Formula; Symmetry; Case; Functional; Remark; Result
silicon carbide (SiC); No. 186; interstitial C at the Si core of the basal 90° Shockley partial, 4H polytype, Burgers vector 1/3⟨1-100⟩, line along ⟨11-20⟩, glide plane (0001), core structure: glide set, with the double-period reconstruction, one defect per 12.3 Å of line; HSE06 on r2SCAN geometries; not checked against measurements; "transition level above the bulk valence band (+2/+1, in the bulk) 0.99 eV; transition level above the bulk valence band (+1/0, in the bulk) 1.52 eV; transition level above the bulk valence band (0/-1, in the bulk) 2.58 eV; transition level above the bulk valence band (-1/-2, in the bulk) 2.69 eV"
gallium nitride (GaN); No. 186; B on Ga's site at the perfect basal screw dislocation, Burgers vector 1/3⟨11-20⟩, line along ⟨11-20⟩, core structure: shuffle set, in the middle of a six-membered ring, one defect per 12.7 Å of line; r2SCAN meta-GGA; not checked against measurements; transition level above the bulk valence band (+1/0, at the core) 0.73 eV
gallium arsenide (GaAs); No. 216; Ga on As's site at the As core of the 90° Shockley partial, Burgers vector 1/6⟨112⟩, line along ⟨110⟩, glide plane (111), core structure: glide set, with the double-period reconstruction, one defect per 16.0 Å of line; r2SCAN meta-GGA; not checked against measurements; "transition level above the bulk valence band (+1/0, in the bulk) 0.05 eV; transition level above the bulk valence band (0/-1, in the bulk) 0.21 eV; transition level above the bulk valence band (-1/-2, in the bulk) 0.52 eV"
Si; Fd-3m; interstitial Cr at the perfect 60° dislocation, Burgers vector 1/2⟨110⟩, line along ⟨110⟩, glide plane (111), core structure: glide set, with a 5/7 ring and its core atoms paired along the line, one defect per 15.4 Å of line; r2SCAN meta-GGA; not checked against measurements; transition level above the bulk valence band (+1/0, in the bulk) 0.71 eV
GaP; F-43m; Be on Ga's site at the perfect screw dislocation, Burgers vector 1/2⟨110⟩, line along ⟨110⟩, core structure: glide set, reconstructed with a double period, one defect per 15.4 Å of line; r2SCAN meta-GGA; not checked against measurements; transition level above the bulk valence band (+1/-1, at the core) 0.61 eV